Simulation summary

formula  symmetry  system  functional  frequency ω at which the normalized cumulative κ_L reaches 50% [cm⁻¹]  frequency ω at which the normalized cumulative κ_L reaches 90% [cm⁻¹]
Ba2LaAlS5  Cmc21  calculated at 600 K  r²SCAN+rVV10  40  132
cubic CsK2Sb  -  calculated at 300 K  r²SCAN+rVV10  27  105
ScCr2VO6  R3  calculated at 300 K  r²SCAN+U  101  253
Sm2SnS5  Pbam  calculated at 600 K  r2SCAN meta-GGA  60  143
BaSr2CoO5  I4/mcm  calculated at 300 K  r²SCAN+U  57  244
InGaIrO6  P-31c  calculated at 600 K  r2SCAN meta-GGA  64  144
CaAgF4  I4/mcm  calculated at 300 K  r2SCAN meta-GGA  52  222
Co2Al5  P63/mmc  calculated at 300 K  r2SCAN meta-GGA  95  203
Ho2O2(SO4)  C2/c  at 300 K  r2SCAN meta-GGA  76  377
La2ScCrS6  P21/c  calculated at 600 K  r2SCAN meta-GGA  47  193
Bi4Ta2O11  P-1  calculated at 300 K  r2SCAN meta-GGA  39  294
Ba2CuO2Cl  R-3m  at 300 K  r2SCAN meta-GGA  51  98
CuAlZrS4  Imma  calculated at 300 K  r2SCAN meta-GGA  44  145
antifluorite Li2S  Fm-3m  at 300 K  r2SCAN meta-GGA  120  306
GeAsTe3  P21/m  calculated at 300 K  r²SCAN+rVV10  28  117
Ca3MgO4  Cmmm  calculated at 300 K  r2SCAN meta-GGA  93  316